At the HSE06 level, 3R delafossite YCuO2 (biaxial ε∥ = -2.4%, (10-10) plane) shows a volume of 15 Å³ per atom.